First-principles data

Ag15 Al15 Hg2 O32 (C2/m); HSE06; computed band gap 1.19 eV
S6 Sc2 Ta1 (C2/m); r2SCAN+D4; ρ_calc 4.12 g/cm3; E_hull (compound itself excluded from the hull) 194 meV per atom; N(EF) 0.32 per eV per atom
Ba5 K1 Nb8 O26 Rb1 (P2/m); r2SCAN; ρ_calc 5.08 g/cm3; cohesive energy 6.37 eV atom⁻¹
B2 C1 Y1(121) (Pbam); r2SCAN; surface formation energy 1.71 J/m^2
Cu9O8(O2) (P-1); r2SCAN+U+rVV10; modulus of rigidity 48 GPa; Young's modulus 129 GPa
As2 In1 Te2 Y3 (R-3m); r2SCAN; ΔEf -1.46 eV atom⁻¹
Be5 Hg3 Te10 Zn2 (C222); r2SCAN with spin-orbit coupling; r2SCAN spin splitting at the conduction band minimum 0.000 meV; r2SCAN k-linear spin-splitting coefficient at the CBM 0.23 eV Å; relative weight of the Rashba component in the r2SCAN conduction-band-edge spin texture 0.00 %; single-axis share of the spin texture at the conduction band minimum in r²SCAN 78 %; r²SCAN-calculated overall uniaxial share of spin polarisation at the conduction band edge 78 %; valley splitting Δv of the valence band edge at the r²SCAN level 0.000 meV
As2 S7 (Imm2); r2SCAN+rVV10; modulus of rigidity 11 GPa; Young's modulus 27 GPa